Compound; Space group; System; Method; Result; expt.
zinc-blende AlAs; -; -; DFT-HSE06; "computed smallest direct band-gap energy Eg,dir 2.85 eV; computed energy gap including spin-orbit interaction 1.99 eV; ρ 3.69 g/cm3; formation energy ΔEcp relative to the most competing phases -615 meV/atom"; smallest direct gap 3.14 eV (zincblende, 300 K, transmission), band gap 2.15 eV (zincblende, 298 K), density 3.76 g/cm³ (zincblende)
SnTl2Li2Te4; Fmm2; -; r2SCAN+rVV10; "ρ 6.44 g/cm3; formation energy ΔEcp relative to the most competing phases 19 meV/atom; energy of cohesion 2.97 eV/atom"; -
Heusler Mn2VAl; Fm-3m; -; DFT-PBEsol; "shear modulus of elasticity 110 GPa; Young's modulus of elasticity 280 GPa"; -
Zn3Pd2Sr; P6/mmm; (11-20) surface; DFT-r2SCAN; γ_surf 1.00 J m-2; -
VMg2O4Br; Pbcm; -; DD-r2SCANH with spin-orbit coupling; computed Eg 5.39 eV; -
ZrSnO4; Cmmm; -; r2SCAN+rVV10, averaged at 300 K; direction-averaged hole mass 1.81 m₀; -
SnCuNd3S7; P6_3; -; DFT-HSE06; volume 22.7 Å^3/atom; -
InMgCuTe3; Cm; (010) surface; HSE06, as a correction to r2SCAN+rVV10; "ionization energy (HSE06) 5.32 eV; EA (HSE06) 3.90 eV"; -
Ge2Sb2S5; P-3m1; -; r2SCAN+D4; incompressibility 25 GPa; -
NbTi7N8; Fm-3m; (100) surface; DFT-r2SCAN; γ_surf 1.49 J m-2; -
B2 CoHf; Pm-3m; (210) surface; DFT-r2SCAN; work function φ 3.91 eV; -
InNbRh2; Fm-3m; (211) surface; r2SCAN+rVV10; γ_surf 1.94 J m-2; -